Computed values

[DFT-r2SCAN] (10-10)-oriented Al2Ba5ClIn2IrO13 surface (space group P63/mmc), outermost layer Ba4Al2O3Cl, subsurface 2 O, from the bulk band edges: VBM depth below vacuum = 4.33 eV